[HSE06 ΔSCF on r2SCAN+rVV10 geometries] clean (0001) surface of β-Si3N4, B atom (in BF2; bonded to 2 F, and to N of the surface) of reacted BF3 (split into BF2 (on N and Si) and F (on Si)), coverage 0.67 per nm² (remark: not checked against measurements; the surface is metastable, as it has a lower form; other products may be lower; less sure, as electrons probably drifted into a level that the hole pulls down): B 1s core-level shift with respect to B bound to 3 F atoms in gaseous BF3 = -2.68 eV
[r2SCAN ΔSCF] cubic diamond (C), substitutional beryllium adjacent to substitutional boron, charge -1, atom: B with 3 C at 1.53 Å and 1 Be at 2.02 Å, part of the defect (remark: such values missed their lab check, which had only other elements; one k-point can split like atoms by about 0.3 eV; less sure, as charge may have moved towards the hole): B 1s BE shift referenced to the boron-on-carbon defect with charge -1 = 1.49 eV, core-hole screening contribution to the B 1s binding-energy shift with respect to substitutional B_C with charge -1 = -0.57 eV
[HSE06 ΔSCF on r2SCAN geometries] InP, hydrogen in an interstitial position adjacent to a boron substitutional on indium, charge +1, atom: B with 3 P at 1.96 Å, part of the defect (remark: such values missed their lab check, which had only other elements; one k-point can split like atoms by about 0.3 eV): B 1s BE shift referenced to the boron-on-indium defect with charge 0 = 0.19 eV
[HSE06 ΔSCF on r2SCAN geometries] MgO, boron substitutional on magnesium adjacent to an aluminum substitutional on magnesium, charge +2, atom: B with 3 O at 1.41 Å and 3 Mg at 2.44 to 2.45 Å, part of the defect (remark: such values missed their lab check, which had only other elements): B 1s BE shift referenced to the boron-on-magnesium defect with charge +1 = 0.26 eV
[r2SCAN ΔSCF] hexagonal BN, magnesium substitutional on boron adjacent to a boron antisite on the nitrogen site, at the measured lattice, charge +1, atom: B with 2 N at 1.45 to 1.46 Å, 1.5 Å from the defect (remark: such values missed their lab check, which had only other elements): B 1s core-electron binding energy shift (ΔCEBE) relative to the pristine lattice = -0.46 eV, initial-state B 1s binding-energy shift with respect to the pristine crystal = 0.84 eV, final-state term of the B 1s CLS (referenced to the defect-free bulk) = -1.30 eV
[HSE06 ΔSCF on r2SCAN geometries] hafnon (HfSiO4), lanthanum substitutional on hafnium adjacent to a boron substitutional on silicon, charge 0, atom: B with 4 O at 1.38 to 1.58 Å, part of the defect (remark: such values missed their lab check, which had only other elements): B 1s BE shift referenced to the boron-on-silicon defect with charge -1 = 1.20 eV
[HSE06 ΔSCF on r2SCAN geometries] wurtzite AlN (P63mc), B on Al's site next to Hf on Al's site, charge -1, atom: B with 3 N at 1.66 to 1.67 Å, 1 Al at 2.32 Å and 1 Hf at 2.35 Å, part of the defect (remark: such values missed their lab check, which had only other elements; the ground state's spin is unsure): B 1s BE shift referenced to the boron-on-aluminum defect with charge 0 = -2.82 eV